At the r²SCAN + spin-orbit coupling level, O$_{5}$PbTlV (space group No. 15) shows a r2SCAN+SOC band gap of 2.20 eV. Experiment gives BaO (Fm-3m) a band gap of 4.2 eV (single crystal). According to r²SCAN + spin-orbit coupling, BaO (space group No. 194) has a r2SCAN+SOC band gap of 2.51 eV.